First-principles data

When a C atom (bonded to 3 H and C; 0.6 Å above the adsorbate-free surface's top heavy atom; one of 2 alike) of intact adsorbed AlEt3 on bare a-InGaZnO$_{4}$ surface (surface coverage 0.86 nm⁻²) is calculated with r2SCAN+rVV10 (remark: one small patch, and a learned potential made the glass; at best metastable, as a reacted form is lower), the d$_{min}$(C–H) is 1.09 Å, the length of the longest carbon–hydrogen bond is 1.10 Å and the C-C bond distance is 1.54 Å.
When an interstitial oxygen atom in ordered In$_{0.125}$Al$_{0.875}$N (Cm) (chemically ordered alloy) is calculated with HSE, the minimum O–N interatomic distance in charge state +1 is 1.38 Å, the minimum O–N interatomic distance in charge state 0 is 1.48 Å and the minimum O–Al interatomic distance in charge state -2 is 1.79 Å.